| crystal | space group | functional | C11 [GPa] | C12 [GPa] | C13 [GPa] | C33 [GPa] | C44 [GPa] | C66 [GPa] |
|---|---|---|---|---|---|---|---|---|
| Hf3Ni4Bi2Sb2 | I-42m | r²SCAN | 209 | 68.6 | 69.6 | 205 | 62.0 | 66.4 |